Calculations on a shorted capacitor of polar (Pca21) Hf0.5Zr0.5O2 (111) between Ir(111) electrodes (6 cation planes thick, ordered alloy, fcc Ir strained to fit the film, abrupt single-domain model, polarization counted from cubic fluorite, with 1/2 O added and 1/2 H added for each outermost cation at its top interface, polarized toward the top interface) with LDA on r²SCAN+rVV10 geometries (remark: the same calculation in HSE06 missed its lab check) yield an electron barrier (interface that the polarization points away from) of 1.87 eV, an electron barrier (interface that the polarization points toward) of 2.48 eV, a hole barrier (interface that the polarization points away from) of 2.11 eV and a hole barrier (interface that the polarization points toward) of 1.49 eV.
With PBEsol on r²SCAN+rVV10 geometries, we obtain for a ferroelectric Pca2_1 HfO2(001) film sandwiched between Mo(110) electrodes under short-circuit conditions (8 cation planes thick, bcc Mo strained to fit the film, abrupt single-domain model, polarization counted from cubic fluorite, with 1/2 O removed for each outermost cation at its top interface, polarized toward the top interface) (remark: the same calculation in HSE06 missed its lab check) an electron barrier (interface that the polarization points away from) of 1.50 eV, an electron barrier (interface that the polarization points toward) of 0.83 eV, a hole barrier (interface that the polarization points away from) of 2.84 eV and a hole barrier (interface that the polarization points toward) of 3.52 eV.
With r²SCAN+rVV10, we obtain for an orthorhombic (Pca2_1) Hf0.5Zr0.5O2(001) ferroelectric capacitor with N-terminated TiN(111) electrodes at zero bias (8 cation planes thick, ordered alloy, rock-salt TiN strained to fit the film, abrupt single-domain model, polarization counted from cubic fluorite, with 1/2 H added for each outermost cation at its top interface, polarized toward the top interface) (remark: the same calculation in HSE06 missed its lab check; an electrode reconstructed) an electron barrier (interface that the polarization points away from) of 2.67 eV, an electron barrier (interface that the polarization points toward) of 3.93 eV, a hole barrier (interface that the polarization points away from) of 1.98 eV and a hole barrier (interface that the polarization points toward) of 0.71 eV.
Calculations on a shorted capacitor of polar (Pca21) Hf0.5Zr0.5O2 (111) between Rh(111) electrodes (6 cation planes thick, ordered alloy, fcc Rh strained to fit the film, abrupt single-domain model, polarization counted from cubic fluorite, with 1 O removed for each outermost cation at its top interface, polarized away from the top interface) with TASK on r²SCAN+rVV10 geometries (remark: the same calculation in HSE06 missed its lab check) yield an electron barrier (interface that the polarization points away from) of 1.95 eV, an electron barrier (interface that the polarization points toward) of 2.50 eV, a hole barrier (interface that the polarization points away from) of 3.37 eV and a hole barrier (interface that the polarization points toward) of 2.82 eV.
Calculations on the CoSi2(001)/Pca2_1-Hf0.5Zr0.5O2(001)/CoSi2(001) junction in short circuit with Si termination of both electrodes (8 cation planes thick, ordered alloy, fluorite-type CoSi2 strained to fit the film, abrupt single-domain model, polarization counted from cubic fluorite, with 1/2 H added for each outermost cation at its top interface, polarized toward the top interface) with RPBE on r²SCAN+rVV10 geometries (remark: the same calculation in HSE06 missed its lab check; the electrode is strained by up to 5.1%) yield an electron barrier (interface that the polarization points away from) of 1.29 eV, an electron barrier (interface that the polarization points toward) of 0.87 eV, a hole barrier (interface that the polarization points away from) of 2.84 eV and a hole barrier (interface that the polarization points toward) of 3.26 eV.
With PBEsol on r²SCAN+rVV10 geometries, we obtain for an orthorhombic (Pca2_1) ZrO2(001) ferroelectric capacitor with Ti-terminated TiN(111) electrodes at zero bias (8 cation planes thick, rock-salt TiN strained to fit the film, abrupt single-domain model, polarization counted from cubic fluorite, with 1/2 O removed and 1/2 N added for each outermost cation at its top interface, polarized toward the top interface) (remark: the same calculation in HSE06 missed its lab check; a band edge is near the Fermi level in r2SCAN+rVV10, so carriers may spill into the film; electrons in the film probably pin an interface's barrier) an electron barrier (interface that the polarization points away from) of 0.72 eV, an electron barrier (interface that the polarization points toward) of 0.20 eV, a hole barrier (interface that the polarization points away from) of 3.15 eV and a hole barrier (interface that the polarization points toward) of 3.67 eV.
With TASK on r²SCAN+rVV10 geometries, we obtain for a wurtzite-structured Al0.67Sc0.33N(0001) thin film with ruthenium (0001) top and bottom electrodes shorted together (8 cation planes thick, ordered alloy with zigzag chains of the rarer cation, hcp Ru strained to fit the film, abrupt single-domain model, with 1 N added for each outermost cation at its top interface, polarized toward the top interface) (remark: the same calculation in HSE06 missed its lab check) an electron barrier (interface that the polarization points away from) of 1.95 eV, an electron barrier (interface that the polarization points toward) of 2.43 eV, a hole barrier (interface that the polarization points away from) of 2.07 eV and a hole barrier (interface that the polarization points toward) of 1.59 eV.
With LDA on r²SCAN+rVV10 geometries, we obtain for a short-circuited Ag(001)/PbZr0.5Ti0.5O3(001)/Ag(001) capacitor with a tetragonal P4mm film (16 cation planes thick, ending in (Zr,Ti)O2 below and PbO above, ordered alloy, fcc Ag strained to fit the film, single domain, polarized away from the top interface) (remark: the same calculation in HSE06 missed its lab check; an interface reacted; a band edge may be pinned at the Fermi level) an electron barrier (interface that the polarization points away from) of 1.34 eV, an electron barrier (interface that the polarization points toward) of 0.13 eV, a hole barrier (interface that the polarization points away from) of 1.01 eV and a hole barrier (interface that the polarization points toward) of 2.22 eV.
With PBEsol with a finer k-mesh on r²SCAN+rVV10 geometries, we obtain for a shorted capacitor of tetragonal (P4mm) PbZr0.5Ti0.5O3 (001) between Co-ended CoAl(001) electrodes (16 cation planes thick, ending in (Zr,Ti)O2 below and PbO above, ordered alloy, CsCl-type CoAl strained to fit the film, abrupt single-domain model, polarized toward the top interface) (remark: the same calculation in HSE06 missed its lab check; sensitive to spin) an electron barrier (interface that the polarization points away from) of 1.15 eV, an electron barrier (interface that the polarization points toward) of 0.32 eV, a hole barrier (interface that the polarization points away from) of 1.26 eV and a hole barrier (interface that the polarization points toward) of 2.09 eV.
Calculations on a short-circuited SrRuO3/PbTiO3/SrRuO3 (001) capacitor with a tetragonal P4mm film and RuO2-terminated electrodes (17 cation planes thick, ending in PbO, cubic perovskite SrRuO3 strained to fit the film, abrupt single-domain model, with Ca in place of all the outermost cations at its top interface, polarized away from the top interface) with spin-polarized r²SCAN+rVV10 on geometries relaxed without spin (remark: the same calculation in HSE06 missed its lab check; sensitive to spin; a band edge is near the Fermi level in r2SCAN+rVV10, so carriers may spill into the film) yield an electron barrier (interface that the polarization points away from) of 1.33 eV, an electron barrier (interface that the polarization points toward) of 0.12 eV, a hole barrier (interface that the polarization points away from) of 0.63 eV and a hole barrier (interface that the polarization points toward) of 1.84 eV.
With r²SCAN+rVV10, we obtain for a RhAl(001)/PbZr0.5Ti0.5O3(001)/RhAl(001) capacitor (P4mm film, Rh-terminated electrodes) under short-circuit boundary conditions (17 cation planes thick, ending in PbO, ordered alloy, CsCl-type RhAl strained to fit the film, abrupt single-domain model) (remark: the same calculation in HSE06 missed its lab check; the electrode is strained by up to 5.2%) an electron barrier (interface that the polarization points away from) of 1.43 eV, an electron barrier (interface that the polarization points toward) of 1.01 eV, a hole barrier (interface that the polarization points away from) of 1.38 eV and a hole barrier (interface that the polarization points toward) of 1.80 eV.
Calculations on a shorted capacitor of wurtzite ZnO (0001) between Ti(0001) electrodes (8 cation planes thick, hcp Ti strained to fit the film, single domain) with PBEsol on r²SCAN+rVV10 geometries (remark: the same calculation in HSE06 missed its lab check; an electrode reconstructed; an interface reacted; carriers spilled into the film in r2SCAN+rVV10, so barriers and fields reflect a pinned band edge, not the interface) yield an electron barrier (interface that the polarization points away from) of -0.94 eV, an electron barrier (interface that the polarization points toward) of -0.45 eV, a hole barrier (interface that the polarization points away from) of 1.64 eV and a hole barrier (interface that the polarization points toward) of 1.15 eV.
Calculations on a shorted capacitor of wurtzite Al0.86Sc0.14N (0001) between N-ended WN(0001) electrodes (8 cation planes thick, ordered alloy with zigzag chains of the rarer cation, NiAs-type WN strained to fit the film, abrupt single-domain model) with LDA on r²SCAN+rVV10 geometries (remark: the same calculation in HSE06 missed its lab check; an electrode reconstructed) yield an electron barrier (interface that the polarization points away from) of 2.58 eV, an electron barrier (interface that the polarization points toward) of 2.86 eV, a hole barrier (interface that the polarization points away from) of 0.78 eV and a hole barrier (interface that the polarization points toward) of 0.51 eV.
With PBEsol with a finer k-mesh on r²SCAN+rVV10 geometries, we obtain for a short-circuited TiN(111)/Al0.67Sc0.33N(0001)/TiN(111) capacitor with a wurtzite film and Ti-terminated electrodes (8 cation planes thick, ordered alloy with zigzag chains of the rarer cation, rock-salt TiN strained to fit the film, abrupt single-domain model, with Sc in place of all the outermost cations at its top interface, polarized away from the top interface) (remark: the same calculation in HSE06 missed its lab check; the electrode is strained by up to 5.6%; carriers spilled into the film in r2SCAN+rVV10, so barriers and fields reflect a pinned band edge, not the interface) an electron barrier (interface that the polarization points away from) of -0.59 eV, an electron barrier (interface that the polarization points toward) of 1.63 eV, a hole barrier (interface that the polarization points away from) of 3.65 eV and a hole barrier (interface that the polarization points toward) of 1.43 eV.
Calculations on a ferroelectric Pca2_1 HfO2(001) film sandwiched between W(110) electrodes under short-circuit conditions (8 cation planes thick, bcc W strained to fit the film, abrupt single-domain model, polarization counted from cubic fluorite, with 1 O added for each outermost cation at its top interface, polarized away from the top interface) with PBEsol on r²SCAN+rVV10 geometries (remark: the same calculation in HSE06 missed its lab check) yield an electron barrier (interface that the polarization points away from) of 1.80 eV, an electron barrier (interface that the polarization points toward) of 2.02 eV, a hole barrier (interface that the polarization points away from) of 2.58 eV and a hole barrier (interface that the polarization points toward) of 2.37 eV.
Calculations on a short-circuited Pt(001)/BaTiO3(001)/Pt(001) capacitor with a tetragonal P4mm film (17 cation planes thick, ending in TiO2, fcc Pt strained to fit the film, abrupt single-domain model, with Sn in place of all the outermost cations at its top interface, polarized toward the top interface, reached by spontaneous reversal from the opposite polarity) with PBEsol with a finer k-mesh on r²SCAN+rVV10 geometries (remark: the same calculation in HSE06 missed its lab check) yield an electron barrier (interface that the polarization points away from) of 0.34 eV, an electron barrier (interface that the polarization points toward) of 1.35 eV, a hole barrier (interface that the polarization points away from) of 1.51 eV and a hole barrier (interface that the polarization points toward) of 0.50 eV.
With PBEsol on r²SCAN+rVV10 geometries, we obtain for a shorted capacitor of polar (Pca21) Hf0.5Zr0.5O2 (001) on Ti-ended TiN(111) and under Nb-ended NbN(111) (8 cation planes thick, ordered alloy, rock-salt TiN and rock-salt NbN strained to fit the film, abrupt single-domain model, polarization counted from cubic fluorite, polarized toward the top interface) (remark: the same calculation in HSE06 missed its lab check; an electrode reconstructed; a band edge may be pinned at the Fermi level; electrons in the film probably pin an interface's barrier) an electron barrier (interface that the polarization points away from) of 0.71 eV, an electron barrier (interface that the polarization points toward) of 0.30 eV, a hole barrier (interface that the polarization points away from) of 3.31 eV and a hole barrier (interface that the polarization points toward) of 3.72 eV.
With PBEsol with a finer k-mesh on r²SCAN+rVV10 geometries, we obtain for a parallel-plate capacitor of wurtzite-type Al0.67Sc0.33N(0001) with both Mo(110) plates grounded (8 cation planes thick, ordered alloy with zigzag chains of the rarer cation, bcc Mo strained to fit the film, single domain, with 1/3 F added for each outermost cation at its top interface, polarized toward the top interface) (remark: the same calculation in HSE06 missed its lab check) an electron barrier (interface that the polarization points away from) of 0.78 eV, an electron barrier (interface that the polarization points toward) of 1.11 eV, a hole barrier (interface that the polarization points away from) of 2.05 eV and a hole barrier (interface that the polarization points toward) of 1.73 eV.
With spin-polarized r²SCAN+rVV10 on geometries relaxed without spin, we obtain for a shorted capacitor of polar (Pca21) Hf0.5Zr0.5O2 (001) on Ti-ended TiN(111) and under Ir(111) (8 cation planes thick, ordered alloy, rock-salt TiN and fcc Ir strained to fit the film, abrupt single-domain model, polarization counted from cubic fluorite, polarized away from the top interface) (remark: the same calculation in HSE06 missed its lab check; the top electrode is strained by up to 6.9%; the film became distorted at an interface) an electron barrier (interface that the polarization points away from) of 2.10 eV, an electron barrier (interface that the polarization points toward) of 0.46 eV, a hole barrier (interface that the polarization points away from) of 2.46 eV and a hole barrier (interface that the polarization points toward) of 4.09 eV.
Calculations on a ferroelectric Pca2_1 ZrO2(111) film sandwiched between Ru(0001) electrodes under short-circuit conditions (6 cation planes thick, hcp Ru strained to fit the film, abrupt single-domain model, polarization counted from cubic fluorite, with 1/2 F added for each outermost cation at its top interface, polarized toward the top interface) with PBEsol on r²SCAN+rVV10 geometries (remark: the same calculation in HSE06 missed its lab check; rough, as the potential in the film isn't linear; the film became distorted at an interface) yield an electron barrier (interface that the polarization points away from) of 1.48 eV, an electron barrier (interface that the polarization points toward) of 1.67 eV, a hole barrier (interface that the polarization points away from) of 2.42 eV and a hole barrier (interface that the polarization points toward) of 2.24 eV.
Calculations on a shorted capacitor of polar (Pca21) Hf0.5Zr0.5O2 (001) between Mo(110) electrodes (8 cation planes thick, ordered alloy, bcc Mo strained to fit the film, single domain, polarization counted from cubic fluorite, with Ge in place of all the outermost cations at its top interface, polarized toward the top interface) with PBEsol on r²SCAN+rVV10 geometries (remark: the same calculation in HSE06 missed its lab check; an interface reacted) yield an electron barrier (interface that the polarization points away from) of 1.28 eV, an electron barrier (interface that the polarization points toward) of 0.89 eV, a hole barrier (interface that the polarization points away from) of 2.73 eV and a hole barrier (interface that the polarization points toward) of 3.12 eV.
Calculations on a short-circuited TaC(111)/Zn0.67Mg0.33O(0001)/TaC(111) capacitor with a wurtzite film and Ta-terminated electrodes (8 cation planes thick, ordered alloy with zigzag chains of the rarer cation, rock-salt TaC strained to fit the film, single domain) with LDA on r²SCAN+rVV10 geometries (remark: the same calculation in HSE06 missed its lab check; an interface reacted; a band edge is near the Fermi level in r2SCAN+rVV10, so carriers may spill into the film) yield an electron barrier (interface that the polarization points away from) of -0.23 eV, an electron barrier (interface that the polarization points toward) of -0.45 eV, a hole barrier (interface that the polarization points away from) of 1.90 eV and a hole barrier (interface that the polarization points toward) of 2.12 eV.